Simulation summary

Compound, Symmetry, Case, Functional, Remark, Result
IrO₂, #136, "Si impurity, rich limits set by the pure elements or spontaneous vacancies, ignoring other compounds", RPBE on r2SCAN geometries, the same calculation in r2SCAN missed its lab check, "Q (V_Ir mechanism, equilibrium, Ir-rich, from the most stable site) 5.85 eV; equilibrium activation energy Q for diffusion via Ir vacancies in the O-rich limit, measured from its lowest-energy site 4.02 eV"
IrSi, #62, "Nb impurity, rich limits set by the pure elements or spontaneous vacancies, ignoring other compounds", r²SCAN, this method missed its lab check; this route is in doubt, "Q (V_Ir mechanism, equilibrium, Ir-rich, from the most stable site) 5.67 eV; equilibrium activation energy Q for diffusion via Ir vacancies in the Si-rich limit, measured from its lowest-energy site 3.30 eV"